Simulation summary

Compound	Space group	System	Method	Remark	Result
Mg₅ZnO₆	#115	(110) slab, 7.9 Å slab	HSE06	-	calculated smallest direct gap 3.591 eV
NiTa₂S₆	-	neutral S vacancy (VS) (next to 1 Ni and 2 Ta) in a sheet, 27-atom cell, chemical potentials of the pure elements	SOGGA	doubtful: it includes the strain energy of another functional's geometry	defect formation energy 2.54 eV
BiTeO₃I	#14	Sb substituting for Bi (SbBi), 1 out of 4	PBEsol	doubtful: it includes the strain energy of another functional's geometry	substitution energy 0.60 eV
Rb3AuBr2	Immm	-	r2SCAN	-	shear modulus (Hill average) 6.49 GPa; Young's modulus (Hill average) 16.71 GPa; Poisson's ratio (Hill average) 0.287; longitudinal speed of sound in a polycrystal 2.313 km/s; transverse speed of sound in a polycrystal 1.264 km/s; elastic Debye temperature 121.0 K